| Formula | Symmetry | Case | Functional | Remark | Effective mass of electrons [m₀] |
|---|---|---|---|---|---|
| Ga2ScAlO6 | C2/m | - | WC | - | 0.34 |
| triclinic C20H17N3O3 | P1 | at 4 GPa | r²SCAN+D3(BJ) | doubtful: two programs disagree under rVV10 | 4.82 |
| akimotoite (magnesium metasilicate) | - | -4.5% uniaxial strain along [1-100] | GGA-PBEsol | - | 0.40 |
| monoclinic GaVO4 (gallium orthovanadate) | C2/m | - | GGA-PBEsol | doubtful | 1.66 |
| orthorhombic PbZn3SSe3 | Pmm2 | +1.5% uniaxial strain along [010], other dimensions held | HSE06 hybrid DFT | - | 0.29 |
| monoclinic BiAs7S12 | Pm | on the lattice of BiAs7Se12 | r²SCAN+D3(BJ) | - | 0.39 |
| monoclinic Cu4Zn2SiGeS8 | C2 | +1% uniaxial strain along [010] | BEEF-vdW | - | 0.22 |
| rhombohedral lead mercury sulfide (Pb4HgS5) | R-3m | - | r2SCAN meta-GGA | doubtful | 0.25 |